Calculated properties

With r2SCAN + Boltzmann transport, we obtain for Cl/Mo(100) (bcc) with one Cl adatom per cell (159 Å² surface cell) (remark: this method missed its lab check; the bare face reconstructs in this cell) a drift-momentum loss fraction 1 − p on electron scattering (specular = 0) of 0.687, a (ρ − ρ_bulk)·d per surface of a thick film of 8.79 μΩ cm nm, a defect cross-section for diffuse scattering of 8.7 Å² and an increase in ρt over the clean surface, normalized to 1 defect per nm² of 1.11 μΩ cm nm.

With PBEsol + Boltzmann transport, we obtain for single Al atom adsorbed on the fcc Cu(111) surface in each periodic cell (89 Å² surface cell) (remark: the same calculation in r2SCAN missed its lab check) a drift-momentum loss fraction 1 − p on electron scattering (specular = 0) of 0.429, a (ρ − ρ_bulk)·d per surface of a thick film of 4.96 μΩ cm nm, a defect cross-section for diffuse scattering of 20.2 Å² and an increase in ρt over the clean surface, normalized to 1 defect per nm² of 2.34 μΩ cm nm.